At the r2SCAN level, a (11-20)-oriented Zn3GaAlSe6 surface [R3] (top layer Se (out of Zn2Se3), then Zn and, on the other side, top layer Zn2Se2 (out of Zn2Se3), then GaAlSe3) shows a surface energy γ̄ (mean of top and bottom surfaces) of 0.48 J m⁻², a filled surface-state level above Ev of 0.18 eV and an azimuthally averaged mean surface stress (tensile > 0) of 0.1 N/m.